Computed values

* Ta2AuC [P63/mmc]: DFT (r2SCAN) shear modulus 90.3 GPa, Young's modulus 240 GPa, Poisson ratio 0.33, density 16.1 g/cm³, hydrostatic bulk modulus 232 GPa, universal anisotropy index 0.01
* NiPd3Zn12 [P4/mmm]: DFT (r2SCAN) shear modulus 40.3 GPa, Young's modulus 110 GPa, Poisson ratio 0.36, density 8.91 g/cm³, hydrostatic bulk modulus 132 GPa, universal anisotropy index 3.0
* Ti3MoPd [Cmcm]: DFT (r2SCAN) shear modulus 71.8 GPa, Young's modulus 188 GPa, Poisson ratio 0.31, density 7.34 g/cm³, hydrostatic bulk modulus 163 GPa, universal anisotropy index 0.20
* SrYAl4 [F-43m]: DFT (r2SCAN) shear modulus 50.7 GPa, Young's modulus 121 GPa, Poisson ratio 0.20, density 3.63 g/cm³, hydrostatic bulk modulus 66.8 GPa, universal anisotropy index 0.01
* RbPbI3 [Pnma]: r²SCAN+rVV10 shear modulus 7.6 GPa, Young's modulus 19.9 GPa, Poisson ratio 0.30, density 5.28 g/cm³, hydrostatic bulk modulus 16.5 GPa, universal anisotropy index 0.97
* LaCuAl2Si [I4mm]: DFT (r2SCAN) shear modulus 61.9 GPa, Young's modulus 152 GPa, Poisson ratio 0.23, density 5.07 g/cm³, hydrostatic bulk modulus 94.2 GPa, universal anisotropy index 0.27
* Zn3V9O16 [C2]: r²SCAN+U shear modulus 68.2 GPa, Young's modulus 183 GPa, Poisson ratio 0.34, density 5.06 g/cm³, hydrostatic bulk modulus 190 GPa, universal anisotropy index 0.14
* ScHfZnIn [P4mm]: DFT (r2SCAN) shear modulus 42.6 GPa, Young's modulus 111 GPa, Poisson ratio 0.30, density 8.44 g/cm³, hydrostatic bulk modulus 93.7 GPa, universal anisotropy index 2.2